{"formula": "monoclinic In₂GaAl₃Sb₂As₄", "sg": "Cm, #8", "xc": "DFT (LDA)", "remark": "doubtful: it includes the strain energy of another functional's geometry", "mixing enthalpy with respect to Cm In₂GaAl₃Sb₆ and Cm In₂GaAl₃As₆ [meV/atom]": 9.678}